formula; case; functional; remark; log10 of the equilibrium fractional coverage by the intact molecule, ignoring reactions (250 °C)
amorphous SiO2 with 4.1 OH/nm²; "tricarbonyl(trimethylenemethane)ruthenium adsorbed on a full inhibitor layer of (dimethylamino)trimethylsilane (bound by SiMe3(NMe2) + H* → SiC3H9* + C2H7N; 2.8 per nm²), 1.45 nm² supercell, gas pressure 10 Pa"; transition-state theory on ωB97M-V//r2SCAN+rVV10; "not checked against measurements; one patch of a glass that a learned potential made; the slab has a lower form; with estimated vibrations"; -8.8